Calculated properties

Na3CoCr3O8 in R-3m was studied in r2SCAN+U, where its net magnetic moment μ equals 0.00 μ_B/atom.
ordered Cs1.5Na0.5ZnCl4 in P-3m1 was studied in r2SCAN+rVV10, where its energy above the hull (EAH) equals 9 meV/atom, its cohesive energy equals 3.22 eV atom⁻¹ and its theoretical density equals 3.26 g/cm3.